Simulation summary

| crystal | symmetry | system | method | result |
|---|---|---|---|---|
| NaGdSe2 | R-3m | - | GGA-PBEsol | second-order elastic constant C44 22.47 GPa; largest single-site spin moment (m_max) 6.774 Bohr magnetons; Hill-averaged Poisson ratio 0.240; polycrystalline P-wave velocity 3.640 km s⁻¹; v_t (polycrystal) 2.129 km s⁻¹; Debye temperature from elastic wave velocities 239.0 K |
| InSc2Al4N7 | R3m | - | PET-MAD-S 1.6 (machine-learned potential) | second-order elastic constant C44 46.28 GPa; Hill-averaged Poisson ratio 0.315; polycrystalline P-wave velocity 8.239 km s⁻¹; v_t (polycrystal) 4.286 km s⁻¹; Debye temperature from elastic wave velocities 619.5 K |
| In2BiTe | P4/mmm | - | PET-OMat-S (machine-learned potential) | second-order elastic constant C44 6.93 GPa; Hill-averaged Poisson ratio 0.329 |
| Ti7Ni6 | R-3m | - | PET-OMat-S (machine-learned potential) | second-order elastic constant C44 49.80 GPa; Hill-averaged Poisson ratio 0.298; polycrystalline P-wave velocity 6.071 km s⁻¹; v_t (polycrystal) 3.256 km s⁻¹; Debye temperature from elastic wave velocities 452.5 K |
| ScAgZnAl | F-43m | on the lattice of ScCuZnAl | GGA-PBEsol | second-order elastic constant C44 91.75 GPa; Hill-averaged Poisson ratio 0.344; polycrystalline P-wave velocity 5.782 km s⁻¹; v_t (polycrystal) 2.817 km s⁻¹; Debye temperature from elastic wave velocities 382.0 K |
| Ba2Ag4InSi3 | P-4m2 | - | PET-OMAD-S (machine-learned potential) | second-order elastic constant C44 38.36 GPa; Hill-averaged Poisson ratio 0.315; polycrystalline P-wave velocity 3.907 km s⁻¹; v_t (polycrystal) 2.031 km s⁻¹; Debye temperature from elastic wave velocities 241.1 K |
| RuPdSb | F-43m | - | GGA-PBEsol | second-order elastic constant C44 55.43 GPa; Hill-averaged Poisson ratio 0.355; polycrystalline P-wave velocity 4.883 km s⁻¹; v_t (polycrystal) 2.317 km s⁻¹; Debye temperature from elastic wave velocities 295.2 K |
| Hf6CO2 | P-31m | - | PET-MAD-S 1.6 (machine-learned potential) | second-order elastic constant C44 89.37 GPa; Hill-averaged Poisson ratio 0.283; polycrystalline P-wave velocity 4.418 km s⁻¹; v_t (polycrystal) 2.430 km s⁻¹; Debye temperature from elastic wave velocities 323.8 K |
| In3Al4AsSb6 | R3m | - | PET-OMAD-S (machine-learned potential) | second-order elastic constant C44 22.01 GPa; Hill-averaged Poisson ratio 0.278; empirical Vickers hardness estimate 3.818 GPa; polycrystalline P-wave velocity 4.101 km s⁻¹; v_t (polycrystal) 2.273 km s⁻¹; Debye temperature from elastic wave velocities 241.3 K |
| Cs2CdGeTe4 | I-42m | - | MACE-MPA-0 (machine-learned potential) | second-order elastic constant C44 3.80 GPa; Hill-averaged Poisson ratio 0.308; polycrystalline P-wave velocity 2.108 km s⁻¹; v_t (polycrystal) 1.111 km s⁻¹; Debye temperature from elastic wave velocities 106.7 K |
| Pb3SnCd2Se6 | P-3m1 | - | MACE-MPA-0 (machine-learned potential) | second-order elastic constant C44 19.52 GPa; Hill-averaged Poisson ratio 0.348; polycrystalline P-wave velocity 3.111 km s⁻¹; v_t (polycrystal) 1.501 km s⁻¹; Debye temperature from elastic wave velocities 166.6 K |
| SrMg2Bi2O8 | R-3 | - | MACE-MPA-0 (machine-learned potential) | second-order elastic constant C44 12.15 GPa; Hill-averaged Poisson ratio 0.370; polycrystalline P-wave velocity 3.432 km s⁻¹; v_t (polycrystal) 1.561 km s⁻¹; Debye temperature from elastic wave velocities 213.4 K |